Simulation summary

We ran transition-state theory on ωB97M-V//r2SCAN+rVV10 on MoO2Cl2 adsorbed on a full inhibitor layer of (dimethylamino)trimethylsilane (bound by SiMe3(NMe2) + H* → SiC3H9* + C2H7N; 2.8 per nm²), less one molecule per cell, on amorphous SiO2 surface with an OH density of 4.1 nm⁻² (1.45 nm² cell, gas at 10 Pa) (remark: not checked against measurements; one patch of a glass that a learned potential made; the slab has a lower form; with estimated vibrations) and found that its common logarithm of the fraction of sites occupied by the intact molecule at equilibrium at 400 °C, disregarding reactions is -9.3.